Li4MgN2 in R-3m | AFQMC | atomisation energy per atom: 2.997 eV atom⁻¹
NbZrW in Imma, no. 74 | r²SCAN+SOC | density of electronic states g(E) within roughly 0.2 eV on either side of the Fermi level: 0.780 states/eV per atom
Ga3AlP2As2 in Fmm2, +5.4% shear strain between [010] and [001] | r²SCAN+D3(BJ)-ATM | mean high-frequency relative permittivity: 9.684 | zero-frequency electronic refractive index (directional average): 3.112
BiAsSe3 in R3m, at 3 GPa | HSE06+D3(BJ) | V/N: 23.0 Å³ per atom
Co₃Si in P6₃/mmc, no. 194, under biaxial strain of +3% in the (10-10) plane, other dimensions fixed | PET-MAD-S 1.6 (machine-learned potential) (remark: without LO-TO splitting) | ω_max(Γ): 328 cm⁻¹
RbGaBr₂Cl in P-1, no. 2 | DFT-r2SCAN | formation energy from the elements: -1.59 eV atom⁻¹
CaSO4 in Pmn21 | DFT-HSE06 | calculated energy band gap: 7.93 eV
Zn4AlGa3P4O4 in P1 | DFT-PBEsol | V/N: 15.5 Å³ per atom